DFT results

According to transition-state theory on optB88-vdW//r2SCAN+rVV10, the reaction MoCl5 → MoCl4* + Cl* on bare a-Al2O3 (1.11 nm² periodic slab, gas held at 10 Pa) (remark: r2SCAN+rVV10 missed its lab check on sticking probabilities; an upper limit; no saddle was found; one patch of a glass that a learned potential made; the adsorbed molecule has a nearly broken bond) has a log10 of the net turnover frequency in s⁻¹ at 150 °C, neglecting competing reactions of 4.2, a log10 of the net turnover frequency in s⁻¹ at 250 °C, neglecting competing reactions of 4.1, a log10 of the net turnover frequency in s⁻¹ at 350 °C, neglecting competing reactions of 4.1 and a log10 of the net turnover frequency in s⁻¹ at 450 °C, neglecting competing reactions of 4.1.
At the transition-state theory on rev-vdW-DF2//r2SCAN+rVV10 level, the reaction O-H* + IiPr → O* and (IiPr·H)* (IiPr = 1,3-diisopropylimidazol-2-ylidene) on methylated a-SiO2 slab modeling SiOCH, bearing 2.8 Si-CH3 groups and 1.4 OH groups per nm² (1.45 nm² periodic slab, gas held at 10 Pa) (remark: this method missed its lab check on sticking probabilities; no saddle was found; one patch of a glass that a learned potential made; the product can fall back, so it assumes a further step that takes 1 s; the slab may have a lower form) shows a log10 of the net turnover frequency in s⁻¹ at 150 °C, neglecting competing reactions of 2.1, a log10 of the net turnover frequency in s⁻¹ at 250 °C, neglecting competing reactions of -1.2, a log10 of the net turnover frequency in s⁻¹ at 350 °C, neglecting competing reactions of -3.4 and a log10 of the net turnover frequency in s⁻¹ at 450 °C, neglecting competing reactions of -5.0.
At the transition-state theory on ωB97M-V//r2SCAN+rVV10 level, the reaction N-H* + Ru(EtCp)2 → N-Ru(EtCp)* + EtCpH (Ru(EtCp)2 = bis(ethylcyclopentadienyl)ruthenium) at a full inhibitor layer of acetylacetone (enol) (bound by Hacac + NH2* → C5H7O2* + NH3; 3.4 per nm²), less one molecule per cell, on amorphous Si3N4 with 4.3 NH2 and 4.3 NH per 100 Å² of surface (1.16 nm² periodic slab, gas held at 10 Pa) (remark: not checked against measurements; its edge-sharing tetrahedra may be unusually reactive; one patch of a glass that a learned potential made; the slab has a lower form; with estimated vibrations) shows a log10 of the net turnover frequency in s⁻¹ at 150 °C, neglecting competing reactions of -33.4, a log10 of the net turnover frequency in s⁻¹ at 250 °C, neglecting competing reactions of -27.3 and a log10 of the net turnover frequency in s⁻¹ at 350 °C, neglecting competing reactions of -23.2.
According to transition-state theory on rev-vdW-DF2//r2SCAN+rVV10, the reaction RuCp2 → Ru(C5H5)* + C5H5* (RuCp2 = bis(cyclopentadienyl)ruthenium) on amorphous HfO2 with 6.7 OH per nm² (1.19 nm² cell, gas at 10 Pa) (remark: this method missed its lab check on sticking probabilities; a higher saddle may lie on the way; a lower path may exist; crowded by its periodic images; one patch of a glass that a learned potential made; the product can fall back, so it assumes a further step that takes 1 s; the saddle covers only part of the step; the saddle may be that of another motion; with estimated vibrations) has a log10 of the net turnover frequency in s⁻¹ at 150 °C, neglecting competing reactions of -28.1, a log10 of the net turnover frequency in s⁻¹ at 250 °C, neglecting competing reactions of -25.4, a log10 of the net turnover frequency in s⁻¹ at 350 °C, neglecting competing reactions of -23.5 and a log10 of the net turnover frequency in s⁻¹ at 450 °C, neglecting competing reactions of -22.1.
According to transition-state theory on optB88-vdW//r2SCAN+rVV10, the reaction [C2H5O]* + Ru(EtCp)2 → EtCp* + [C2H5O]Ru(EtCp) (Ru(EtCp)2 = bis(ethylcyclopentadienyl)ruthenium) at a full inhibitor layer of ethanol (bound by EtOH → C2H5O* + ½ H2; 6.7 per nm²), less one molecule per cell, on W (110), bare (1.48 nm² periodic slab, gas held at 10 Pa) (remark: not checked against measurements; an inhibitor lifts off the surface, over an unknown barrier; from a constrained structure, not a true saddle; includes a rearrangement of the surface; the final products' energy is unknown; the reference layer relaxed to a lower form; the top may be a constrained point on the way into the layer; with estimated vibrations) has a log10 of the net turnover frequency in s⁻¹ at 150 °C, neglecting competing reactions of -28.2, a log10 of the net turnover frequency in s⁻¹ at 250 °C, neglecting competing reactions of -23.2 and a log10 of the net turnover frequency in s⁻¹ at 350 °C, neglecting competing reactions of -19.7.
At the transition-state theory on rev-vdW-DF2//r2SCAN+rVV10 level, the reaction HfCp(NMe2)3 → C11H22HfN3* + H* (by C-H scission; HfCp(NMe2)3 = (cyclopentadienyl)tris(dimethylamido)hafnium) at a full inhibitor layer of CF3COOH (bound by CF3COOH → C2O2F3* + ½ H2; 6.3 per nm²), less one molecule per cell, on Ru (0001), bare (1.57 nm² periodic slab, gas held at 10 Pa) (remark: not checked against measurements; a product has no bond to the surface, and might desorb; the adsorbed precursor is ionized, so this holds only at about one per cell; with estimated vibrations) shows a log10 of the net turnover frequency in s⁻¹ at 150 °C, neglecting competing reactions of -18.7, a log10 of the net turnover frequency in s⁻¹ at 250 °C, neglecting competing reactions of -16.5 and a log10 of the net turnover frequency in s⁻¹ at 350 °C, neglecting competing reactions of -14.9.